- LaLuSc2O6 (Pmn21): r2SCAN mass per unit volume 6.57 g/cm³, atomization energy per atom 7.15 eV per atom
- KCd4P3 (#166): r2SCAN mass per unit volume 4.92 g/cm³, atomization energy per atom 2.22 eV per atom
- NbSi2N4 (#194): r2SCAN mass per unit volume 4.50 g/cm³, formation energy ΔE_cp relative to the most competing phases 109 meV/atom, atomization energy per atom 6.14 eV per atom, electronic DOS g(E_F) 0.11 per eV per atom
- Ba2CrMoF6 (#139): PBE mass per unit volume 4.67 g/cm³, atomization energy per atom 4.27 eV per atom, electronic DOS g(E_F) 0.37 per eV per atom
- Fe2InO4 (#1): r2SCAN+U mass per unit volume 5.71 g/cm³, formation energy ΔE_cp relative to the most competing phases 33 meV/atom
- Fe3Br2Cl4 (#157): r2SCAN+rVV10 mass per unit volume 4.00 g/cm³, formation energy ΔE_cp relative to the most competing phases 11 meV/atom, atomization energy per atom 3.54 eV per atom
- Ba3ScSe4F (#140): r2SCAN mass per unit volume 4.88 g/cm³, atomization energy per atom 4.79 eV per atom
- Cs4CoO2I2 (#71): r2SCAN+rVV10 mass per unit volume 4.07 g/cm³, formation energy ΔE_cp relative to the most competing phases 104 meV/atom, atomization energy per atom 3.32 eV per atom
- CrVBO7 (P1), no spin: r2SCAN+U mass per unit volume 2.67 g/cm³
- PaN2 (#164): PBEsol mass per unit volume 10.81 g/cm³
- Tl2MgF4 (#139): r2SCAN mass per unit volume 7.40 g/cm³, formation energy ΔE_cp relative to the most competing phases -6 meV/atom, atomization energy per atom 4.08 eV per atom
- Li2Ti2MoOF14 (#88): r2SCAN+rVV10 mass per unit volume 3.23 g/cm³, formation energy ΔE_cp relative to the most competing phases 20 meV/atom, atomization energy per atom 4.99 eV per atom
- PH5F4 (#8): r2SCAN+D4 mass per unit volume 1.82 g/cm³
- MgTiSb2O6 (#146): r2SCAN+rVV10 mass per unit volume 4.57 g/cm³, formation energy ΔE_cp relative to the most competing phases 49 meV/atom, atomization energy per atom 5.27 eV per atom
- Rb2CuBeCl6 (#11): r2SCAN+rVV10 mass per unit volume 2.90 g/cm³, formation energy ΔE_cp relative to the most competing phases 23 meV/atom, atomization energy per atom 3.47 eV per atom
- K2AgVS4 (Fddd): r2SCAN+rVV10 mass per unit volume 2.99 g/cm³, formation energy ΔE_cp relative to the most competing phases -23 meV/atom, atomization energy per atom 3.89 eV per atom